r²SCAN+rVV10 run on clean W(110) surface, reaction SiH(NMe2)3 → SiH(NMe2)2* + NMe2* (SiH(NMe2)3 = tris(dimethylamino)silane), in-plane cell area 1.13 nm² (remark: this method missed its lab check on barriers) finished: activation barrier from the adsorbed state = 0.20 eV, saddle-point energy relative to the isolated reactants = -2.09 eV
HSE06-D3(BJ)//r²SCAN+rVV10 run on Si0.5Ge0.5(100)-(2×1), with one Cl on each dimer atom, etch step (*GeCl)(*Si)2SiCl + HCl(g) → (*Si)2SiCl2 + *GeHCl (HCl breaking the Si-Ge dimer bond), at the Si that starts bonded to Cl at 2.05, Si at 2.34, Si at 2.36 and Ge at 2.47 Å, whose 2.47 Å bond breaks, 1.22 nm² cell (remark: r2SCAN+rVV10 missed its lab check on barriers; one random arrangement of the alloy) finished: activation energy from the adsorbed state = 1.76 eV, ΔE_TS vs. isolated reactants = 1.58 eV, backward activation energy E_a,b = 1.68 eV, overall activation energy (maximum energy increase from any state to any subsequent state) = 1.76 eV
rev-vdW-DF2//r²SCAN+rVV10 run on otherwise adsorbate-free Si(001) 2×1 surface with one C atom in the subsurface directly under the adsorption site, reaction SiH3* → SiH2* + H* (decomposition of an adsorbed fragment; the group's H moves to a surface Si atom that is three or more bonds from its site, and its Si atom bonds to a surface Si atom that is two bonds from its site) at the two atoms of one dimer (Si-SiH3 and Si-H), in-plane supercell area 2.36 nm² (remark: r2SCAN+rVV10 missed its lab check on barriers; a state with two lone dangling bonds may have a lower, spin-polarized form; the path was followed in a higher electronic state) finished: forward activation energy = 0.88 eV, ΔE‡_rev = 1.77 eV
rev-vdW-DF2//r²SCAN+rVV10 run on NH₂/NH₃-terminated AlN(0001) (3:1 ratio, all topmost Al sites occupied), etch step *Al + *NH2 + HF(g) + NH3(g) → *Al-F + NH3(g) + NH3(g) (HF turning NH2 into NH3, with NH3 as the proton's relay), A_cell = 1.00 nm² (remark: not checked against measurements; the polar slab has an unscreened field) finished: activation energy from the adsorbed state = 1.47 eV, ΔE_TS vs. isolated reactants = 0.40 eV, reverse energy barrier ΔE‡ relative to an intermediate = 0.36 eV
PBE0-D3(BJ) on r²SCAN+rVV10 geometries run on amorphous Al2O3, reaction Al-O + H2 → Al-H + H-O of one molecule with one Al-O bond, at one 1.72 Å bond picked for a low transition state, with the attacked Al bonded to 4 O, and the leaving O to 3 Al at angles of 127° and 148° to the bond (remark: barely checked against measurements; a learned potential made the glass; other bonds change too; probably about 0.2 eV too low, to judge by coupled cluster on molecules; the search is unsure in glasses with a metal; the attacked bond doesn't fully break; a higher saddle may lie on the way) finished: E_a (from the molecule's lowest state next to the bond) = 0.67 eV
rev-vdW-DF2//r²SCAN+rVV10 run on Si(100)-(2×1), with one Cl on each dimer atom, etch step (*Ge)2SiCl2 + Cl(g) → (*Ge)SiCl3 + *Ge• (Cl• breaking the Si-Ge back bond, from the Si side; once the site has reacted with 1 Cl2; Ge in place of two of the site's Si neighbours), 1.18 nm² cell (remark: r2SCAN+rVV10 missed its lab check on barriers; includes the strain of a crowded layer; semilocal DFT tends to lower or remove radicals' barriers; the path was followed in a higher electronic state; the saddle may be that of another motion) finished: activation energy from the adsorbed state = 0.07 eV, activation barrier in the reverse direction = 2.16 eV
HSE06-D3(BJ)//r²SCAN+rVV10 with a ωB97M-V cluster correction run on α-cristobalite SiO₂ cut along the (101) plane and hydroxylated to 4.9 Q³ Si–OH groups per nm², etch step (*O)3SiF + HCOOH(g) → (*O)2SiF(OCHO) + *OH (HCOOH breaking the Si-O back bond), A_cell = 1.63 nm² (remark: r2SCAN+rVV10 missed its lab check on barriers) finished: activation energy from the adsorbed state = 1.40 eV, ΔE_TS vs. isolated reactants = 0.72 eV, backward activation energy E_a,b = 0.10 eV
HSE06-D3(BJ)//r²SCAN+rVV10 run on β-Si3N4(0001) with 6.0 OH and 6.0 NH per nm², carrying the product of O-H* + MoO2(acac)2 → O-MoO2(acac)* + Hacac, reaction MoO2(acac)* + H2 → MoHO(OH)(acac)*, in-plane cell area 1.50 nm² (remark: not checked against measurements; the slab has a lower form) finished: activation barrier from the adsorbed state = 1.59 eV, saddle-point energy relative to the isolated reactants = 1.53 eV, ΔE_rxn (separated reactants → adsorbed products) = 0.23 eV
RPBE//r²SCAN+rVV10 run on GaAs(110), with one OH on each top Ga and one H on each top As, etch step *Ga + *OH + HF(g) + HF(g) → *Ga-F + HF(g) + H2O(g) (HF turning OH into H2O, with a second HF as the proton's relay), 1.35 nm² slab cell (remark: not checked against measurements; the surface is metastable, as it has a lower form) finished: activation energy from the adsorbed state = 0.40 eV, ΔE_TS (relative to the separated reactants) = -0.42 eV, reverse activation energy from the adsorbed products = 0.18 eV, overall activation barrier including product desorption (maximum energy increase from any state to a subsequent one) = 0.40 eV
r²SCAN+rVV10 run on clean Mo(110) surface, reaction [C4H9O3P]H* + MoCl5 → [C4H9O3P]MoCl4* + HCl at a full inhibitor layer of butylphosphonic acid (bound by BuPO3H2 → PC4H10O3* + ½ H2; 5.9 per nm²), less one molecule per cell,, in-plane cell area 1.54 nm² (remark: not checked against measurements; from a constrained structure, not a true saddle; the adsorbed precursor is ionized, so this holds only at about one per cell; the reference layer relaxed to a lower form) finished: activation barrier from the adsorbed state = 2.51 eV
rev-vdW-DF2//r²SCAN+rVV10 run on clean wurtzite ZnO(101̄0) surface, ligand transfer O* + NbCl5 → O-NbCl4* + Cl*, which hands Cl to a top Zn atom (originally bonded to 3 O), 1.34 nm² slab cell (remark: not checked against measurements; a higher saddle may lie on the way) finished: activation energy from the adsorbed state = 0.20 eV, ΔE_TS (relative to the separated reactants) = -3.14 eV, activation barrier in the reverse direction = 0.37 eV
r²SCAN+rVV10 run on clean TiN(100), reaction Mo(MeCp)(CO)2(NO) → O* + C8H7MoNO2* (Mo(MeCp)(CO)2(NO) = dicarbonyl(methylcyclopentadienyl)(nitrosyl)molybdenum), in-plane cell area 1.16 nm² (remark: this method missed its lab check on barriers) finished: activation barrier from the adsorbed state = 0.44 eV, saddle-point energy relative to the isolated reactants = -2.51 eV